Calculated properties

GaN (gallium mononitride), gallium-site rhodium, charge +1, spin 1/2, about C1 symmetry, nucleus: Ga with 4 N at 1.94 to 1.99 Å, 3.24 Å from the atom with the most spin by PBEsol on HSE06 geometries (remark: the isotropic part lacks core polarization) => A_iso(⁶⁹Ga) 36.6 MHz, b(⁶⁹Ga) (axial hf term, A∥ = a + 2b) 3.08 MHz